Calculated properties

HSE06 hybrid DFT run on GaAl2As3 [Immm] finished: lowest optical phonon at the zone centre (negative if imaginary) = 46.50 cm⁻¹
PET-OMat-S (machine-learned potential) run on PdAu2In4 [R-3m] finished: lowest optical phonon at the zone centre (negative if imaginary) = 45.80 cm⁻¹
DFT (PBEsol) run on C2S2Sc3Y [P3m1] finished: lowest optical phonon at the zone centre (negative if imaginary) = 95.89 cm⁻¹
HSE06+D3 run on ISeY [Pmmn], -3% (001) biaxial strain finished: lowest optical phonon at the zone centre (negative if imaginary) = 38.63 cm⁻¹
DFT (PBEsol) run on IrNiPt2Ta2Zn2 [C222] finished: lowest optical phonon at the zone centre (negative if imaginary) = 68.20 cm⁻¹
MACE-MPA-0 (machine-learned potential) run on NiOZr3 [Cmcm], +2% (001) biaxial strain finished: lowest optical phonon at the zone centre (negative if imaginary) = 55.78 cm⁻¹
N12 run on RuTeZr [F-43m], +2.4% [111] uniaxial strain, lateral dimensions fixed finished: lowest optical phonon at the zone centre (negative if imaginary) = 174.6 cm⁻¹
DFT (PBEsol) run on Li2Se4SiZn [I-4] finished: lowest optical phonon at the zone centre (negative if imaginary) = 61.50 cm⁻¹
DFT (PBEsol) run on GaGeMo4 [P4/mmm] finished: lowest optical phonon at the zone centre (negative if imaginary) = 76.73 cm⁻¹, resistivity from phonons at 300 K (in the basal plane) = 44.03 μΩ cm, resistivity from phonons at 300 K (along c) = 40.79 μΩ cm, electron-phonon coupling constant λ = 0.924, electrons' mean free path at 300 K = 2.901 nm
DFT (PBEsol) run on SnGe8Pb3 [Pmm2] finished: lowest optical phonon at the zone centre (negative if imaginary) = 10.34 cm⁻¹
r²SCAN+D4 run on MgCdZnO3 [P-3m1], -3% uniaxial strain along [0001] finished: lowest optical phonon at the zone centre (negative if imaginary) = 66.29 cm⁻¹, mean electronic relative permittivity = 4.384, long-wavelength refractive index (mean over directions) = 2.094
r²SCAN+D3(BJ) run on ordered Hf0.5Ti0.5SeTe [P-3m1], +1.5% [11-20] uniaxial strain, lateral dimensions fixed finished: lowest optical phonon at the zone centre (negative if imaginary) = 25.07 cm⁻¹
r2SCAN meta-GGA run on NaHS [P21/m] finished: lowest optical phonon at the zone centre (negative if imaginary) = 83.27 cm⁻¹, mean electronic relative permittivity = 3.115, long-wavelength refractive index (mean over directions) = 1.765
BLYP run on CaF6Pb [Fm-3m], P = 2 GPa finished: lowest optical phonon at the zone centre (negative if imaginary) = -54.15 cm⁻¹, mean electronic relative permittivity = 2.089, long-wavelength refractive index (mean over directions) = 1.446, birefringence (extraordinary less ordinary index) = 0.000
r²SCAN+D3(BJ)-ATM run on MgN4Sc2Si [I-42m], using the MgGa2SiN4 cell parameters finished: lowest optical phonon at the zone centre (negative if imaginary) = 248.9 cm⁻¹, mean electronic relative permittivity = 5.369, long-wavelength refractive index (mean over directions) = 2.317, birefringence (extraordinary less ordinary index) = 0.049
DFT (PBEsol) run on Y2O3 [Pbcn], at 20 GPa finished: lowest optical phonon at the zone centre (negative if imaginary) = 77.12 cm⁻¹, mean electronic relative permittivity = 4.450, long-wavelength refractive index (mean over directions) = 2.109; vs observed: Y2O3 (Ia-3) at ambient pressure: electronic permittivity = 3.7 (from n squared), refractive index = 1.92 (mean index)